Calculated properties

With r²SCAN+DMFT at 600 K with a fixed double counting, we obtain for hexagonal La6CoIn2 (P-62m) (double counting: fixed, bands: r2scan, kelvin: 600) a magnetic-ion character at the poorer band edge in DMFT, set to 0 if gapless or if a wide band determines the gap of 0.00 %.
Calculations on RaSbO2Cl (Cmcm) with HSE06 yield a computed minimum direct band gap of 3.81 eV.
With r2SCAN, we obtain for orthorhombic YTiB4 (Pbam) a heat of formation of -0.8 eV atom⁻¹.
Calculations on monoclinic CaLaCrTiO6 (Pc) with r2SCAN yield a highest magnetic moment on any atom of 2.33 μB, a magnetization of 0.00 T and an energetic preference for ferromagnetism over the lowest-lying alternative ordering of -18 meV per magnetic atom.
With r2SCAN, we obtain for monoclinic LiCuO2 (C2/m) a calculated density of 4.58 g cm⁻³, an E_hull (compound itself excluded from the hull) of 26 meV atom⁻¹ and an energy of cohesion of 4.04 eV atom⁻¹.
With r2SCAN, we obtain for Sc5CS4 (C2/m) a computed band gap of 0.0 eV.
With HSE06, we obtain for monoclinic CuScSeS (C2/m) a computed band gap of 1.7 eV.
Calculations on orthorhombic Zr3Te4 (Cmmm) with the RPA on formation and cohesion (on r²SCAN's orbitals) yield an atomisation energy per atom within the random phase approximation (RPA) of 4.73 eV atom⁻¹.
With PBEsol+DMFT at 600 K with J = 1.15 eV and a fixed double counting, paramagnetic, we obtain for Ni2In-type dicobalt germanide (j: 1.15, double counting: fixed, bands: pbesol, kelvin: 600) a DMFT-calculated electronic gap of the paramagnet of 0.0 eV, a m*/m_DFT from DMFT of 1.90, a linear specific-heat coefficient γ (DMFT, per f.u.) of 17.7 mJ/(mol K²), a largest long-lived local moment along one axis in paramagnetic DMFT of 0.70 μB and a maximum DMFT instantaneous local moment √⟨m_z²⟩ of 1.57 μB. In the lab, Co2Ge (hexagonal, P63/mmc) shows a band gap of 0 eV (metallic, no gap).
Calculations on monoclinic Sr3Ni3Ga4 (C2/m) with r2SCAN yield a net magnetization of 0.0 μ_B/atom.
Calculations on orthorhombic indium titanate (Pnma) with r2SCAN yield an elastic shear modulus of 81 GPa and a Young's modulus E of 213 GPa.
With r2SCAN, we obtain for the orthorhombic Ni2PdP(010) surface (Cmcm) (no spin) a work function of 4.6 eV.
With r²SCAN+rVV10, we obtain for hexagonal yttrium hydroxide (P6_3/m) a calculated density of 3.91 g cm⁻³, an E_hull (compound itself excluded from the hull) of -28 meV atom⁻¹ and an energy of cohesion of 4.99 eV atom⁻¹. Experimentally, Y(OH)3 (P63/m) has a density of 3.9 g/cm³.
With AFQMC on cohesion (against r²SCAN), we obtain for tetragonal K2HgSnS4 (I-42m) a cohesive energy correction ΔE_coh from AFQMC of 0.07 eV atom⁻¹.
With r2SCAN, we obtain for the (017) surface of La3Ni4Si4 (Immm) (no spin) a surface energy per unit area of 1.2 J/m^2.
With r2SCAN, we obtain for tetragonal CoPd8 (I4/mmm) a V/N of 15 Å³ per atom.
With r2SCAN, we obtain for Fe4Pt (I4/m) an elastic shear modulus of 85 GPa and a Young's modulus E of 224 GPa.
With r2SCAN, we obtain for the (-211) surface of Na13Pb2 (P-1) a surface energy per unit area of 0.3 J/m^2.
Calculations on rhombohedral Ga2Ti5N3 (R-3m) with r2SCAN yield a heat of formation of -1.4 eV atom⁻¹.
Calculations on Be2SnSiP4 (I-4) with HSE06 yield a computed band gap of 1.6 eV.
With a fit to the RPA's screening (on r²SCAN's bands), we obtain for hexagonal boron trichloride (P6_3/m) a screening parameter of 1.28 Å⁻¹.
Calculations on the (110) surface of Cu4S3Br (Pmn21) with r2SCAN yield a surface energy per unit area of 0.4 J/m^2.
Calculations on arsenopyrite-type RuSbTe (P21/c) with r²SCAN+rVV10 yield an elastic shear modulus of 83 GPa and a Young's modulus E of 203 GPa.
Calculations on cubic Hg3BeTe4 (P-43m) with HSE06 yield a computed minimum direct band gap of 0.93 eV.